Compound; Case; Method; Remark; Surface energy (mean of both faces) [J/m2]; Energy relative to the bulk monoclinic (P21/c) phase [meV per cation]; Magnitude of the difference between its faces' vacuum levels [eV]
unsupported 6-cation-layer ZrO2 (-111) slab cleaved from the monoclinic P21/c phase; zero adsorbate coverage; r2SCAN on r2SCAN+rVV10 geometries; not checked against measurements; 1.14; 262.8; 0.00